| crystal | symmetry | system | method | remark | result |
|---|---|---|---|---|---|
| In5N3As2 | #139 | at 6 GPa | PBEsol | - | density of states within about 0.2 eV of the Fermi level 0.356 states/eV per atom |
| Ru7Co | #225 | - | PBEsol | - | density of states within about 0.2 eV of the Fermi level 1.052 states/eV per atom; elastic constant C11 530.0 GPa; elastic constant C12 235.2 GPa |
| VHfCN | #160 | - | SCAN | - | density of states within about 0.2 eV of the Fermi level 0.438 states/eV per atom; mean Fermi velocity 4.118 10⁵ m/s |
| MoReS4 | #187 | - | rev-vdW-DF2 | - | density of states within about 0.2 eV of the Fermi level 0.591 states/eV per atom; spin polarisation near the Fermi level 8.79 %; largest spin moment on one atom 0.236 μB |
| LaBiS | #129 | - | r2SCAN | doubtful: the k-mesh, or the interpolation on it, may be too coarse | density of states within about 0.2 eV of the Fermi level 0.066 states/eV per atom |
| PtTaNbTe6 | Cm | +1.5% biaxial strain in the (001) plane | HSE12s | - | density of states within about 0.2 eV of the Fermi level 0.201 states/eV per atom |
| ordered Sc2S0.5Se2.5 | #12 | +2.4% uniaxial strain along [100] | r2SCAN | - | density of states within about 0.2 eV of the Fermi level 0.064 states/eV per atom; energy relative to the unstrained cell 3.810 meV/atom; uniaxial stress, positive in tension 2.105 GPa |
| PtPdSi | Amm2 | - | TPSS | - | density of states within about 0.2 eV of the Fermi level 0.213 states/eV per atom |
| Hf3VC3N | #8 | on the lattice of Ti3VC3N | HSEsol | - | density of states within about 0.2 eV of the Fermi level 0.145 states/eV per atom |
| Ba5Mg | C2/m | - | SOGGA | - | density of states within about 0.2 eV of the Fermi level 1.500 states/eV per atom |
| Ga2B2N3P | P3m1 | - | HSE06 | - | density of states within about 0.2 eV of the Fermi level 0.117 states/eV per atom |
| La4NiPt3Sn2 | Cm | -1% biaxial strain in the (010) plane | v2-sregTM | - | density of states within about 0.2 eV of the Fermi level 0.712 states/eV per atom |
| Ta3WS6 | R3 | - | r2SCAN | - | density of states within about 0.2 eV of the Fermi level 0.550 states/eV per atom |
| IrRh6In | #123 | +3% uniaxial strain along [001], other dimensions held | r2SCAN+SOC | - | density of states within about 0.2 eV of the Fermi level 0.907 states/eV per atom; energy relative to the unstrained cell 13.86 meV/atom; uniaxial stress, positive in tension 9.726 GPa |
| ordered TiTa1.5Nb1.5 | #71 | - | PBEsol | - | density of states within about 0.2 eV of the Fermi level 1.579 states/eV per atom |
| Sr2Mn4Si3Ge | #38 | - | HSE06 | - | density of states within about 0.2 eV of the Fermi level 0.378 states/eV per atom; spin polarisation near the Fermi level 4.99 %; largest spin moment on one atom 3.636 μB |